We ran r2SCAN+rVV10 on the reaction RuO4 → RuO3* + O* (dissociative adsorption) on adsorbate-free Ru(0001) (1.01 nm² surface cell) (remark: not checked against measurements; a further reaction gives a lower product) and found that its reaction energy (from the separated reactants to the product) is -5.53 eV. We ran ωB97X-D3(BJ) on gaseous Ru(acac)2⁻ (doublet, anion of: bis(acetylacetonato)ruthenium) and found that its Hirshfeld charge on the Ru atom is 0.14 e, its Hirshfeld charge on each acetylacetonato ligand is -0.57 e, its Hirshfeld spin population on the Ru atom is 1.00 and its Hirshfeld spin population on each acetylacetonato ligand is 0.00.